{"compound": "orthorhombic CoPt₃", "space_group": "#65", "method": "PBEsol", "enthalpy of formation [eV per atom]": -0.03}
{"compound": "Zn3CuO", "space_group": "Pm-3m", "system": "on the lattice of Ni3CuO", "method": "PET-OMat-S (machine-learned potential)", "longitudinal wave speed cL in a polycrystal [km s⁻¹]": 5.826, "polycrystalline shear wave velocity [km s⁻¹]": 2.170, "θD from the mean sound velocity [K]": 324.0}
{"compound": "monoclinic ZrW₂HfC₄", "space_group": "#12", "method": "LAK", "density of states within about 0.2 eV of the Fermi energy [states/eV per atom]": 0.262}
{"compound": "rhombohedral PtAg₆", "space_group": "#166", "system": "at 10 GPa", "method": "PBEsol", "density of states within about 0.2 eV of the Fermi energy [states/eV per atom]": 0.264}